DFT results

Q: What does r2SCAN+D3(BJ) give for a 2D form of Pt3 Se5 Te1 (R3) (2 layers)?
A: The cleavage energy E_cl is 0.48 J m-2.

Task: estimate the AM05 result for Se5 Sr2 Te1 (Cmm2).
Answer: formation enthalpy -1.06 eV/atom

Task: estimate the DFT-r2SCAN result for Pd4 Sn7 Sr3 (P-1).
Answer: lattice parameter a 4.617 Å, b 8.943 Å and lattice parameter c 9.137 Å

Task: estimate the DFT-PBEsol result for Co2 Fe2 Ni1 (R3m).
Answer: bulk modulus B 198 GPa

Q: What does MACE-MPA-0 (machine-learned potential) give for a Pd-on-Ru substitution in Ca2 O7 Ru2 (I4_1/amd) (1 in 8)?
A: The energy of substitution is 1.89 eV.

Q: What does DFT-PBEsol give for Mn3 Na1 O6(010) (C2/m) (8.4 Å film)?
A: The E_surf is 1.25 J m-2.

Q: What does r2SCAN+D3(BJ) give for Mo3VS6Se2 (P3m1)?
A: The density of states within about 0.4 eV of the Fermi energy is 0.125 states/eV per atom, the spin polarization around the Fermi energy is -41.18 % and the largest local spin magnetic moment μ_spin is 0.943 Bohr magnetons.

Task: estimate the DFT-PBEsol result for Zr substituting for Y (next to 1 Bi, 2 P and 3 Te) in Y6BiP2Te3 (P-1) (1 in 18).
Answer: energy of substitution 1.25 eV

Q: What does MS1 give for Cu4 Pd1 Pt5 (P2/m)?
A: The density of states within about 0.4 eV of the Fermi energy is 0.782 states/eV per atom.

Q: What does DFT-r2SCAN give for Cd substituting for Si in A15 Nb3Si (Pm-3n) (1 in 8)?
A: The lattice parameter a is 5.125 Å, the mean dopant-site bond length (CN = 12) is 2.955 Å and the per-atom volume change ΔV/V_0 is 1.583 %.

Task: estimate the DFT-HSE06 result for a Zn-on-Mn substitution in Ga1 Ge1 Mn1 (P4/nmm) (1 in 8).
Answer: density of states within about 0.4 eV of the Fermi energy 0.288 states/eV per atom, spin polarization around the Fermi energy -3.98 %, net spin magnetisation per cell 27.11 Bohr magnetons and largest local spin magnetic moment μ_spin 4.130 Bohr magnetons

Q: What does CHGNet 0.3.0 (machine-learned potential) give for Ba2 Cu1 O6 U1(100) (I4/m) (5.7 Å film)?
A: The E_surf is 0.59 J m-2.

Task: estimate the DFT-HSE06 result for Cd1 Ge1 K2 Se4(100) (I-42m) (11.9 Å film).
Answer: computed E_gap 2.94 eV

Q: What does DFT-PBEsol give for scheelite-type praseodymium arsenate(001) (5.7 Å film) (remark: doubtful)?
A: The minimum interatomic distance is 1.691 Å.

Task: estimate the r2SCAN+SOC result for Al1 Ba1 Ga3(100) (I4mm) (11.4 Å film).
Answer: E_surf 0.78 J m-2

Q: What does DFT-PBEsol give for a Pt-on-Ag substitution (next to 8 Ca) in Ag5 Ca6 Ir1 (C2/m) (1 in 15)?
A: The density of states within about 0.4 eV of the Fermi energy is 0.534 states/eV per atom.

Q: What does rVV10 give for SbAsTe3 (Pnma)?
A: The softest optical mode frequency at q = 0 (negative if unstable) is 18.27 cm⁻¹.

Q: What does WC give for Cu2 Hg1 S1 Sn1 Te3 (Cm)?
A: The density of states within about 0.4 eV of the Fermi energy is 0.156 states/eV per atom.

Task: estimate the DFT-PBEsol result for an Ag-on-Pd substitution (site 4 of 4) in Mn2 Pd9 Zr1 (P4/mmm) (1 in 18).
Answer: lattice parameter a 3.902 Å, lattice parameter c 11.71 Å, mean dopant-site bond length (CN = 12) 2.792 Å and per-atom volume change ΔV/V_0 0.675 %

Q: What does PET-MAD-S 1.6 (machine-learned potential) give for a neutral Mg antisite on the Sc site in Mg7 Sc1 (I4/mmm) (72-atom cell, Mg-rich)?
A: The defect formation enthalpy ΔH_f is 0.17 eV.

Q: What does SevenNet-l3i5 (machine-learned potential) give for a neutral Nb antisite on the Zr site (next to 3 C and 3 N) in C1 N4 Nb1 Zr4 (R-3m) (30-atom cell, from the pure elements)?
A: The defect formation enthalpy ΔH_f is 1.05 eV.

Q: What does CHGNet 0.3.0 (machine-learned potential) give for As2 Fe4 Sc1 (P4_2/mnm)?
A: The volume per atom is 13.8 Å3/atom.

Task: estimate the DFT (LDA) result for Al2 Co1 Ru2 (I4/mmm).
Answer: bulk modulus B 210 GPa

Task: estimate the DFT-HSE06 result for a neutral vacancy on the Sb sublattice in Sb2 Sc6 W1 (P31m) (27-atom cell).
Answer: computed electronic gap between occupied and empty levels 0.000 eV